Simulation summary

| Crystal | Space group | Case | Method | Remark | Result |
|---|---|---|---|---|---|
| tetragonal HfO₂ | - | Ni on the Hf site, growth conditions chosen to minimise the dopant's formation energy, chemical potentials of -1.31 eV (Ni) and -9.07 eV (Hf) referenced to the elements | r2SCAN with HSE06 band edges | not checked against measurements | defect formation energy of the +5 charge state for EF at the valence band edge -5.11 eV; defect formation energy of the +4 charge state for EF at the valence band edge -3.67 eV; defect formation energy of the +3 charge state for EF at the valence band edge -1.66 eV; defect formation energy of the +2 charge state for EF at the valence band edge -0.37 eV; defect formation energy of the +1 charge state for EF at the valence band edge 1.38 eV; defect formation energy of the 0 charge state for EF at the valence band edge 2.88 eV |
| alpha-Al2O3 | R-3c | Mn on Al's site, charge +1, spin 3/2, about C3 symmetry, nucleus: Al with 6 O at 1.85 to 1.96 Å, 3.28 Å from the atom with the most spin, mean of 3 alike | PBEsol on HSE06 geometries | the sign means little, as η is near 1 | ²⁷Al CQ -1.71 MHz |
| a bilayer of MoSiGeN4 (N-Si-N-Mo-N-Ge-N from the bottom) on MoSiGeN4 (N-Ge-N-Mo-N-Si-N from the bottom) sliding from AbBcBbA BcCaCcB to AbBcBbA CaAbAaC stacking | - | sites lettered from the bottom, anions in capitals | r2SCAN+rVV10 | not checked against measurements | γDW (shear, Frenkel-Kontorova) 1.642 eV/nm; tensile domain-wall energy per unit length in the FK model 2.777 eV/nm; tensile soliton width (Frenkel-Kontorova model) 11.12 nm |
| InGaZnO₄ in the amorphous state | - | Zn atom (bonded to 4 O; 3.21 Å from the defect) at an O vacancy with one H 3.5 Å away (charge -1; as H on metal; the missing O was bonded to 3 In and 1 Zn; the metals nearest to the vacant site are Zn at 1.5 Å, Zn at 1.7 Å, Zn at 1.8 Å, Zn at 2.4 Å and Zn at 3.2 Å) | r²SCAN | such values missed their lab check; a learned potential made the glass; metals trap two of the electrons, and in HSE06 such forms are almost never as stable as charge +1; includes a lasting rearrangement of the glass | ⁶⁷Zn quadrupole coupling C_Q (eQV_zz/h) 21.0 MHz; EFG asymmetry parameter η 0.37 |
| amorphous In-Zn oxide (In:Zn = 1:2) | - | Zn atom (bonded to 4 O; 3.48 Å from the defect) at an O vacancy holding one H (charge +1; as H on metal; the missing O was bonded to 4 Zn; nearest metals Zn at 1.9 Å, Zn at 1.9 Å, Zn at 2.4 Å, Zn at 3.1 Å and Zn at 3.2 Å) | r²SCAN | not checked against measurements; a learned potential made the glass; without the cell's charged background, about 0.2 eV higher per unit of positive charge; with the core hole its sign may differ | Zn 1s BE shift (initial state only) vs. mean Zn BE of the defect-free film 0.23 eV; initial-state Zn 1s core-level shift (CLS) from the same atom's binding energy in the pristine structure 0.14 eV |
| amorphous oxide of In and Ga in the atomic ratio 1:1 | - | O atom (bonded to 1 In and 2 Ga; 3.61 Å from the defect) at an O vacancy holding one H (charge +1; as H on metal; the missing O was bonded to 1 In and 2 Ga; nearest metals Ga at 1.9 Å, In at 2.2 Å, Ga at 2.4 Å, Ga at 2.9 Å and Ga at 3.5 Å) | r²SCAN | not checked against measurements; a learned potential made the glass; without the cell's charged background, about 0.2 eV higher per unit of positive charge; with the core hole its sign may differ | O 1s BE shift (initial state only) vs. mean O BE of the defect-free film 0.36 eV; initial-state O 1s core-level shift (CLS) from the same atom's binding energy in the pristine structure 0.07 eV |
| freestanding monolayer h-BN with Ru substituted at the B site | - | - | r2SCAN+rVV10 | depends on the cell's size; not checked against measurements | charge-neutral formation energy using hcp ruthenium and alpha-boron as chemical-potential references 7.87 eV |
| HCOOH* → HCOO* + H* on Ru(0001) precovered with 1.3 hfac nm⁻² | - | 1.59 nm² cell, hfac: hexafluoroacetylacetonate | RPBE//rev-vdW-DF2 | an adsorbed state may be short-lived | activation energy from the adsorbed reactant 0.54 eV |
| amorphous oxide of Ga and Zn in the atomic ratio 5:1 | - | Ga atom (bonded to 4 O; 3.66 Å from the defect) at an O vacancy (charge 0; the missing O was bonded to 3 Ga; nearest metals Ga at 1.5 Å, Ga at 1.6 Å, Ga at 2.8 Å, Ga at 3.1 Å and Ga at 3.7 Å) | LAK on r2SCAN geometries | such values missed their lab check; a learned potential made the glass | ⁷¹Ga C_Q 15.9 MHz |
| 4H-SiC (P63mc) with O on 2.78% of the Si sites (1.3×10²¹ cm⁻³) | - | periodic array of neutral dopants, site beside 4 C (hexagonal), at the undoped r2SCAN lattice, site symmetry m, no spin-orbit coupling | LAK on r2SCAN geometries | not checked against measurements; another form is close in energy, and other methods may prefer it | electron–dopant scattering potential (rms matrix element × cell volume) for states 0.79 Å⁻¹ apart and 0.40 eV from the band edge 58 eV Å³ |
| step CH₃OH* + F* → CH₃O* + HF* on Ir(211) with a preadsorbed F coverage of 12.8 nm⁻² | - | surface cell area 1.09 nm² | optB88-vdW//rev-vdW-DF2 | the same calculation in rev-vdW-DF2 missed its lab check on clean surfaces' barriers; the layer rearranges into a higher form than its reference, and a lower one may exist; an adsorbed state may be short-lived; the top lies below the separated reactants or products | reverse activation barrier from the separately adsorbed products -0.11 eV |
| AlInP₂ | P-4m2 | Ir on the Al site | HSE | - | closest iridium–phosphorus distance, charge state +2 2.27 Å; magnitude of the Ir displacement from its lattice site for defect charge +2 0.00 Å; closest iridium–phosphorus distance, charge state +1 2.29 Å; magnitude of the Ir displacement from its lattice site for defect charge +1 0.11 Å; closest iridium–phosphorus distance, charge state 0 2.30 Å; magnitude of the Ir displacement from its lattice site for defect charge 0 0.24 Å |
| surface reaction CH₃CH₂I_ads → C₂H₅_ads + I_ads on Mo(110) with 10.7 × 10¹⁴ cm⁻² of preadsorbed F | - | surface cell area 1.12 nm² | RPBE//rev-vdW-DF2 | the layer has a lower arrangement that the search missed; the layer rearranges into a higher form than its reference, and a lower one may exist; any barrier to entering the layer is left out; further bonds break past the saddle | saddle-point energy with respect to the gaseous reactant 0.31 eV |
| non-polar orthorhombic (Pbcn) Hf0.5Zr0.5O2 with Al on 3.12% of the cation sites and H on 1.56% of the anion sites | - | stress-free, one quasi-random Zr16Hf15AlO63H cell | r2SCAN+rVV10 | - | ECN(Al) 5.0; mean bond length of aluminum atoms 1.900 Å; ECN(Hf) 5.8; mean bond length of hafnium atoms 2.080 Å; ECN(Zr) 5.8; mean bond length of zirconium atoms 2.094 Å |
| LaCl₃⁻ + CO dissociation channel of gas-phase LaCl₃(CO)⁻ | - | - | ωB97M-V//ωB97X-D3(BJ) | not checked against measurements | reaction energy for dissociation at 0 K 0.86 eV |
| cubic Y₂O₃ | Ia-3 | Sb on the Y site, 6-fold O-coordinated Y site, mean distance 2.28 Å, total magnetic moment 0 μB for q = 0 and 1 μB for q = -1, metastable configuration for q = 0 | HISS + one-dimensional multiphonon theory with HSE06 coupling | one charge is never the lowest (negative U); the carrier changes its orbital on the way; one vibration describes it poorly; from an extrapolated curve; such values missed their lab check badly, and real capture can be far faster | direct MPE electron capture cross section at 300 K (initial charge 0) 2.6e-17 cm² |